## (110) surface of molybdenum, initially bare, with 4.8 nitrogen atoms added per square nanometer, recoil ejection of N from the surface, one trajectory with 7.613 eV imparted along the outward normal to the topmost atom, N, held to the surface by 3 N-Mo bonds, 0.84 nm² surface cell at 0 K
r²SCAN molecular dynamics results
potential energy gained by the system at time 5.48 fs: 1.93 eV
potential energy gained by the system at time 12.61 fs: 5.11 eV
potential energy gained by the system at time 23.8 fs: 6.38 eV
potential energy gained by the system at time 39.74 fs: 6.82 eV
potential energy gained by the system at time 59.39 fs: 7.00 eV